Simulation summary

r2SCAN+rVV10 run on free-standing (100) slab of tetragonal (P42/nmc) ZrO2 with 8 cation layers, top and bottom surfaces each with 2 H2O added per 37 Å², Miller indices of the 3.6 × 3.6 × 5.2 Å cell (remark: this method missed its lab check) finished: surface energy (mean of both faces, relative to the crystal and free H2O at 0 K) = 0.31 J/m²
one-shot HSE06 on r2SCAN+rVV10 orbitals and geometries run on unsupported (011) nanosheet comprising 8 cationic layers of m-HfO2 (P21/c), HCl adsorbed on both faces, 1 per 37 Å² on each (remark: not checked against measurements) finished: surface energy (mean of both faces, relative to the crystal and free HCl at 0 K) = 0.44 J/m², energy relative to the bulk monoclinic (P21/c) phase and free HCl at 0 K = 126.8 meV per cation, energy change from the bare film (per HCl taken up, negative if favorable) = -2.741 eV